First-principles data

Formula & Symmetry & System & Method & Remark & Result \\
\hline
a-Al₂O₃ between two TiN(001) contacts & - & mean line of the regular Ti atoms inside the electrode in a stack & LAK ΔSCF on r²SCAN geometries & one small model of the interface; the stack has a lower, rebuilt form & core-level Ti 2p3/2 binding energy (from the Fermi level, calibrated to one measured line) 455.05 eV \\
CH₂C(CH₂)O* on Ru(101̄5) & - & - & RPBE//rev-vdW-DF2 & the same calculation in rev-vdW-DF2 missed its lab check & formation energy (against CH4(g), H2O(g) and H2(g)) 2.99 eV \\
TiSi & Pnma & Ge_Ti & LAK + defect scattering theory & not checked against measurements; only the initial slope, as a whole at.% may add far less & residual resistivity in the dilute limit (averaged over directions) 73.1 μΩ cm per at.% \\
reaction CoCp(CO)2(g) + 2 SiHCl3(g) + 1/2 H2(g) → CoSi(s) + SiCl4(g) + CpH(g) + 2 CO(g) + 2 HCl(g) & - & - & ωB97M-V with measured sublimation enthalpies and rev-vdW-DF2's formation energy of the solid & this method missed its lab check & reaction enthalpy at 298 K 0.20 eV \\